Formula, Space group, Method, Heat of formation [eV atom⁻¹]
Al3MgY6, P21/m, r²SCAN, -0.27